Computed values

Calculations on Fe₈Zn in I4/mmm with HISS yield a near-Fermi-level density of states (DOS, window half-width ≈ 0.4 eV) of 0.309 states/eV per atom, an electron spin polarization in an energy window around E_F of -41.19 % and a maximum atom-resolved spin moment of 2.992 Bohr magnetons.
Calculations on Ru substituting for Co in La6IrCo in R-3 (1 in 4) with r2SCAN yield a near-Fermi-level density of states (DOS, window half-width ≈ 0.4 eV) of 1.039 states/eV per atom.
With PBEsol, we obtain for MgZrPdZn in F-43m a near-Fermi-level density of states (DOS, window half-width ≈ 0.4 eV) of 0.498 states/eV per atom.
With HISS, we obtain for a neutral Zn-on-Pt antisite defect in PtY₂Zn₅ in P2₁/m (32-atom host supercell) a near-Fermi-level density of states (DOS, window half-width ≈ 0.4 eV) of 0.396 states/eV per atom.
Calculations on LaNiO₃ in R-3c with HSE06 yield a near-Fermi-level density of states (DOS, window half-width ≈ 0.4 eV) of 0.210 states/eV per atom.
With r2SCAN+SOC, we obtain for a neutral Ga-site vacancy (site 3 of 6) in Ga₆N₅Sb in Pm (24-atom host supercell) a near-Fermi-level density of states (DOS, window half-width ≈ 0.4 eV) of 0.108 states/eV per atom.
With HSE12s, we obtain for AlSc₆Sn in P4/mmm a near-Fermi-level density of states (DOS, window half-width ≈ 0.4 eV) of 1.263 states/eV per atom.
Calculations on As substituting for Si in RuNi3Si8 in Fmmm (1 in 16) with rMS-RPBEl yield a near-Fermi-level density of states (DOS, window half-width ≈ 0.4 eV) of 0.210 states/eV per atom.